Simulation summary

| crystal | theory | remark | result |
|---|---|---|---|
| Se-substitutional Bi in freestanding ML 2H-WSe2 | rev-vdW-DF2 | not checked against measurements | formation energy of the neutral defect relative to solid Bi and solid Se 2.44 eV |
| Mo-substitutional Ge in freestanding ML 2H-MoS2 | r2SCAN+rVV10 | a lower bound, as the guest's own compounds aren't counted; not checked against measurements | formation energy in charge state 0, Mo-rich conditions, with Ge in equilibrium with diamond-structure Ge 5.39 eV; formation energy in charge state 0, S-rich conditions, with Ge in equilibrium with diamond-structure Ge 2.62 eV |
| Cr_N in free-standing monolayer h-BN | r2SCAN+rVV10 | depends on the cell's size; not checked against measurements | formation energy when neutral (from bcc Cr and N2 gas) 9.72 eV |
| interstitial C inside the layer in free-standing monolayer 2H-WS2 | rev-vdW-DF2 | the same atoms are lower as another defect; not checked against measurements | formation energy when neutral (from graphite) 4.77 eV |